Calculated properties

| Compound | System | Functional | Remark | Segregation energy relative to the equivalent site in bulk RuAl (negative if bound), most stable site [eV] |
|---|---|---|---|---|
| RuAl (CsCl structure) Σ3 (112)[1-10] STGB containing Mg substituted for Ru | boundary loaded with 1.15 solute atoms per nm² | r²SCAN | not checked against measurements | -0.42 |